First-principles data

tetragonal B2 C2 Ca1 (space group P4/mbm, tetragonal); r²SCAN+rVV10; enthalpy of formation: -0.42 eV per atom
Mn6TeO12 (space group R-3); DFT-r2SCAN; mean atomic volume: 10.3 Å³ per atom